reaction Ni(dmap)* → Ni(CH3N(CH3)CH2C(CH3)O)* + H* on Ni-terminated δ-Ni2Si(100) (axes b < a < c), dmap: 1-dimethylamino-2-propoxide | optB88-vdW//rev-vdW-DF2 (remark: this method puts whole depositions too far uphill) | surface reaction energy ΔE, each adsorbate in its own cell: 0.50 eV